Task: estimate the r2SCAN meta-GGA result for a small electron polaron in monoclinic GaAl2P3 (space group Cc) (remark: no self-trapped carrier was found).
Answer: polaron self-trapping energy 0.00 eV

Task: estimate the r2SCAN meta-GGA result for the (001) surface of InV2O5 (space group Cmcm) (ending in half a plane of InO over O).
Answer: out-of-plane displacement of outer indium atoms (positive away from the slab centre) 0.52 Å and out-of-plane displacement of outer oxygen atoms (positive away from the slab centre) -0.43 Å

Task: estimate the r²SCAN with HSE06 band edges result for hydrogen at an interstitial site in rhombohedral MgZnSeS (space group R3m).
Answer: (+1/-1) thermodynamic transition level above the valence band edge 1.65 eV and (+1/-1) thermodynamic transition level below the conduction band edge 1.37 eV

Task: estimate the r²SCAN with HSE06 band edges result for lithium at an interstitial site in gamma-tellurium dioxide (space group P212121) (at the defect's most favorable μ limit) (remark: further charges may be stable).
Answer: defect formation energy at the valence band maximum (q = +1) -1.33 eV and defect formation energy at the valence band maximum (q = 0) 2.00 eV